Task: estimate the r2SCAN result for interstitial Ir in monoclinic HfO2 in P21/c (net spin 1 μB at charge +2 and 0 μB at charge +1) (remark: such values missed their lab check).
Answer: PL band width W(0 K) for electron capture by the +2 state 0.49 eV